Calculated properties

Calculations on LiVF4 [Cmmm] with rMS-RPBEl (remark: doubtful: it includes the strain energy of another functional's geometry) yield a formation energy per atom of -2.82 eV per atom.

With HSE06 hybrid DFT, we obtain for Hf_Zr in tetragonal PbZr₂O₂ [I4/mmm, no. 139] (10% Hf doping) a density of states within about 0.4 eV of the Fermi energy of 0.349 states/eV per atom.

With HSE06 hybrid DFT, we obtain for the (101̄0) surface of hexagonal InPdPtLa [P6₃mc, no. 186] (4.0 Å thick) a density of states within about 0.2 eV of the Fermi energy of 0.621 states/eV per atom.

With HSE06 hybrid DFT, we obtain for a neutral Mg-on-Ca antisite in Ca2MgZn4Ge3 [P-4m2] (30-atom cell) a density of states within about 0.4 eV of the Fermi energy of 0.174 states/eV per atom.

Calculations on the (110) surface of orthorhombic Cu₂Y₃ [Cmmm, no. 65] (12.7 Å thick) with r2SCAN meta-GGA yield a surface formation energy of 1.29 J/m2.

Calculations on Cs2KMoBr6 [Fm-3m] with r2SCAN meta-GGA yield a volume of 37.1 Å^3/atom.

With DFT-LDA, we obtain for Ca substituting for Zr in monoclinic ZrO2 [P21/c] (1 in 8) a total spin moment m_s of the cell of 2 μB and a maximum local spin moment of 0.531 μB.

With r2SCAN meta-GGA, we obtain for Ag4Al3 [Immm] a unit cell dimension a of 3.019 angstrom, a cell length b of 3.847 angstrom and a c lattice constant of 19.70 angstrom.

Calculations on the (110) surface of MgNbCo2 [P4/mmm] (8.6 Å film) with HSE06 hybrid DFT (remark: doubtful) yield a workfunction of 4.19 eV.

Calculations on the (112̄0) surface of rhombohedral HgNa₂K₂As₂ [R3̄m, no. 166] (10.6 Å thick) with BLYP yield a computed smallest valence-to-conduction band gap at the same k-point of 0.654 eV.

With HSE06 hybrid DFT, we obtain for tetragonal MoCs₂OF₅ [I4mm, no. 107] a computed VBM–CBM gap of 3.34 eV.

Calculations on rhombohedral ZrHf₅S₃ [R3, no. 146] with GGA-PBEsol yield a speed of sound (longitudinal, polycrystalline) of 4.587 km/s, a transverse elastic wave velocity in the polycrystal of 2.373 km/s and a Debye temperature from elastic wave velocities of 296.7 K.

With HSE06 hybrid DFT, we obtain for triclinic GeBiTe₃ [P1̄, no. 2] a density of states within about 0.4 eV of the Fermi energy of 0.457 states/eV per atom.

Calculations on Co_W in D019 Ir₃W (1 of 6 replaced) with GGA-PBEsol yield an energy of substitution of 1.58 eV.

Calculations on Mo_Pd in B2 AlPd (1 of 16 replaced) with GGA-PBEsol yield a density of states within about 0.4 eV of the Fermi energy of 0.362 states/eV per atom.

With r2SCAN+rVV10, we obtain for H_O (site 4 of 4) in triclinic FeNaSO₄F [P1̄, no. 2] (1 of 16 replaced) an energy of substitution of 4.20 eV.